DFT results

- Mo$_{2}$RhNi (I4/mmm, tetragonal): HSE DOS within ~0.2 eV of E$_{F}$ 0.561 states/eV per atom, ⟨v$_{F}$⟩ 5.317 10⁵ m/s
- V$_{5}$Mn$_{6}$Ge(0 1 0) (Cmmm, orthorhombic), 6.0 Å film: r2SCAN+rVV10 (remark: doubtful) DOS within ~0.2 eV of E$_{F}$ 0.765 states/eV per atom, spin polarization around the Fermi energy -27.26 %, highest spin magnetic moment among all atomic sites 3.520 Bohr magnetons
- In$_{3}$Te(11$\bar{2}$0) (R$\bar{3}$m, rhombohedral), 6.2 Å film: HSE03+SOC (remark: doubtful) DOS within ~0.2 eV of E$_{F}$ 0.239 states/eV per atom
- Pd$_{7}$CuAs$_{2}$(1 0 0) (I4/mmm, tetragonal), 5.9 Å film: GGA-PBEsol DOS within ~0.2 eV of E$_{F}$ 0.448 states/eV per atom
- NiCu$_{4}$Al$_{2}$(0 1 0) (Cm, monoclinic), 5.4 Å film: r²SCAN (remark: doubtful) DOS within ~0.2 eV of E$_{F}$ 0.341 states/eV per atom
- PtAu$_{2}$(11$\bar{2}$0) (P$\bar{3}$m1, trigonal), 4.3 Å film: GAM DOS within ~0.2 eV of E$_{F}$ 0.760 states/eV per atom
- In$_{3}$Sn(1 1 1) (Pm$\bar{3}$m, cubic), 13.6 Å film: HSE (remark: doubtful) DOS within ~0.2 eV of E$_{F}$ 0.496 states/eV per atom
- Mg$_{4}$Au$_{3}$Cu (R$\bar{3}$m, rhombohedral): BLYP DOS within ~0.2 eV of E$_{F}$ 0.280 states/eV per atom
- Cu$_{2}$Sn$_{3}$, (0001) surface slab, about 13 Å thick, with Sb for the outermost Sn: PBEsol+SOC DOS within ~0.2 eV of E$_{F}$ 0.424 states/eV per atom
- YZrAs(1 0 0) (P4/nmm, tetragonal), 6.1 Å film: HSE DOS within ~0.2 eV of E$_{F}$ 0.678 states/eV per atom
- Rh$_{2}$Pd (P$\bar{3}$m1, trigonal): HISS+SOC DOS within ~0.2 eV of E$_{F}$ 0.931 states/eV per atom, ⟨v$_{F}$⟩ 5.008 10⁵ m/s
- SrScIn, (100) surface slab, about 7 Å thick (on the ordered crystal's own axes), with Sn for the outermost In: LDA DOS within ~0.2 eV of E$_{F}$ 1.098 states/eV per atom